{"compound": "shorted FeCAP made of (001)-oriented Pca21 Hf0.5Zr0.5O2 and Al(110) electrodes", "system": "8 cation planes thick, ordered alloy, fcc Al strained to fit the film, abrupt single-domain model, polarization counted from cubic fluorite", "method": "TASK on r2SCAN+rVV10 geometries", "remark": "the same calculation in HSE06 missed its lab check; the electrode is strained by up to 6.9%; an electrode reconstructed", "E_C − E_F at the interface that the polarisation points away from [eV]": 1.24, "φ_Bn at the interface where P points from the film into the electrode [eV]": 1.58, "E_F − E_V at the interface that the polarisation points away from [eV]": 4.11, "hole SBH at the interface on the head side of the polarization vector [eV]": 3.78}
{"compound": "polar o-phase (Pca21) ZrO2(001) with CoAl(110) top and bottom contacts shorted together", "system": "8 cation planes thick, CsCl-type CoAl strained to fit the film, abrupt single-domain model, polarization counted from cubic fluorite", "method": "PBEsol with a finer k-mesh on r2SCAN+rVV10 geometries", "remark": "the same calculation in HSE06 missed its lab check; the electrode is strained by up to 6.5%; sensitive to spin", "E_C − E_F at the interface that the polarisation points away from [eV]": 1.02, "φ_Bn at the interface where P points from the film into the electrode [eV]": 1.74, "E_F − E_V at the interface that the polarisation points away from [eV]": 2.83, "hole SBH at the interface on the head side of the polarization vector [eV]": 2.11}
{"compound": "(001)-oriented SrRuO3/P4mm-BaTiO3/SrRuO3 heterostructure with SrO-terminated electrodes under short-circuit boundary conditions", "system": "17 cation planes thick, ending in TiO2, cubic perovskite SrRuO3 strained to fit the film, abrupt single-domain model, with Al in place of all the outermost cations at its top interface, polarized toward the top interface, reached by spontaneous reversal from the opposite polarity", "method": "spin-polarized r2SCAN+rVV10 on geometries relaxed without spin", "remark": "the same calculation in HSE06 missed its lab check; sensitive to spin", "E_C − E_F at the interface that the polarisation points away from [eV]": 1.20, "φ_Bn at the interface where P points from the film into the electrode [eV]": 1.55, "E_F − E_V at the interface that the polarisation points away from [eV]": 1.03, "hole SBH at the interface on the head side of the polarization vector [eV]": 0.67}
{"compound": "a shorted capacitor of polar (Pca21) Hf0.5Zr0.5O2 (001) between Ti-ended TiN(111) electrodes", "system": "8 cation planes thick, ordered alloy, at -2% biaxial strain, rock-salt TiN strained to fit the film, abrupt single-domain model, polarization counted from cubic fluorite", "method": "RPBE on r2SCAN+rVV10 geometries", "remark": "the same calculation in HSE06 missed its lab check", "E_C − E_F at the interface that the polarisation points away from [eV]": 0.89, "φ_Bn at the interface where P points from the film into the electrode [eV]": 0.53, "E_F − E_V at the interface that the polarisation points away from [eV]": 3.28, "hole SBH at the interface on the head side of the polarization vector [eV]": 3.64}
{"compound": "shorted capacitor of (0001)-oriented wurtzite-type AlN with (001)-oriented, LaO-terminated LaNiO3 electrodes", "system": "8 cation planes thick, cubic perovskite LaNiO3 strained to fit the film, abrupt single-domain model", "method": "LDA on r2SCAN+rVV10 geometries", "remark": "the same calculation in HSE06 missed its lab check; an electrode reconstructed; a band edge is near the Fermi level in r2SCAN+rVV10, so carriers may spill into the film", "E_C − E_F at the interface that the polarisation points away from [eV]": 4.11, "φ_Bn at the interface where P points from the film into the electrode [eV]": 0.12, "E_F − E_V at the interface that the polarisation points away from [eV]": 0.05, "hole SBH at the interface on the head side of the polarization vector [eV]": 4.05}
{"compound": "short-circuited RuO2(101)/AlN(0001)/RuO2(101) capacitor with a wurtzite film and O-terminated electrodes", "system": "8 cation planes thick, rutile RuO2 strained to fit the film, single domain", "method": "PBEsol with a finer k-mesh on r2SCAN+rVV10 geometries", "remark": "the same calculation in HSE06 missed its lab check; an electrode reconstructed; an interface reacted", "E_C − E_F at the interface that the polarisation points away from [eV]": 3.51, "φ_Bn at the interface where P points from the film into the electrode [eV]": 2.28, "E_F − E_V at the interface that the polarisation points away from [eV]": 0.68, "hole SBH at the interface on the head side of the polarization vector [eV]": 1.90}
{"compound": "shorted FeCAP made of (001)-oriented Pca21 Hf0.5Zr0.5O2 and Mo(110) electrodes", "system": "8 cation planes thick, ordered alloy, bcc Mo strained to fit the film, abrupt single-domain model, polarization counted from cubic fluorite, with Ti in place of all the outermost cations at its top interface, polarized away from the top interface", "method": "PBEsol on r2SCAN+rVV10 geometries", "remark": "the same calculation in HSE06 missed its lab check", "E_C − E_F at the interface that the polarisation points away from [eV]": 1.09, "φ_Bn at the interface where P points from the film into the electrode [eV]": 1.27, "E_F − E_V at the interface that the polarisation points away from [eV]": 2.96, "hole SBH at the interface on the head side of the polarization vector [eV]": 2.77}
{"compound": "Pt(111)/wz-Al0.67Sc0.33N(0001)/Pt(111) heterostructure under short-circuit conditions", "system": "8 cation planes thick, ordered alloy with zigzag chains of the rarer cation, at +1% biaxial strain, fcc Pt strained to fit the film, abrupt single-domain model", "method": "RPBE on r2SCAN+rVV10 geometries", "remark": "the same calculation in HSE06 missed its lab check", "E_C − E_F at the interface that the polarisation points away from [eV]": 1.54, "φ_Bn at the interface where P points from the film into the electrode [eV]": 1.72, "E_F − E_V at the interface that the polarisation points away from [eV]": 1.20, "hole SBH at the interface on the head side of the polarization vector [eV]": 1.02}